The (010) surface of ZrTiSi2 (Pmc21) (5.1 Å film) was studied in DFT (LDA), where its density of states within about 0.2 eV of the Fermi level equals 1.148 states/eV per atom.
Y_Ba (site 2 of 2) in Ba₃P₄ (Cc, #9) (1 in 12) was studied in r2SCAN+rVV10, where its substitution energy equals 0.6 eV.